Simulation summary

Compound, Symmetry, Theory, Remark, m_e* [m_0]
rhombohedral FrOsF6, "R-3m, no. 166", MN15-L, doubtful, 5.64
Cd5SSe3Te, Imm2, AM05, -, 0.07
triclinic In4AlGaP4Sb2, "P1, no. 1", r²SCAN+SOC, -, 0.07
cubic PbZrF6, "Fm-3m, no. 225", r2SCAN, -, 1.29
In2Ga4AlP7, Imm2, TASK, -, 0.34
KNaSbH, P3m1, r²SCAN+D3(BJ)-ATM, -, 0.32
LiAg3HfSe4, P-43m, PBEsol, -, 0.24
monoclinic ordered SrZn0.5Cd0.5OS, "Cm, no. 8", r2SCAN, -, 0.29
tetragonal B2PN, "I-42d, no. 122", PBEsol, -, 0.33
cubic ordered Mg0.75Hg0.25S, "P-43m, no. 215", GAM, -, 0.24
IrSnS, P21/c, HSE06, -, 1.88
tetragonal K2NaAsBr2Cl4, "I4/mmm, no. 139", r2SCAN, -, 0.54
MgPb2S3, Immm, HSE06, -, 0.26
monoclinic InB3N4, "Cm, no. 8", PBEsol, -, 0.37
triclinic ordered In0.5Ga0.5SbO4, "P-1, no. 2", HSE06, -, 0.26
tetragonal LaYNb2O8, "I-4, no. 82", r2SCAN, doubtful, 3.38